hexagonal Al1 Co1(101̄0) [No. 194], 4.6-Å-thick slab by DFT (PBEsol) (remark: doubtful: the cells may differ in a second way, such as a distortion that only some of them made, so their differences needn't come from the stated change) => mean nearest-neighbor separation 2.341 Å, z_max − z_min of the slab's atomic positions 2.739 Å, min. internuclear distance 2.297 Å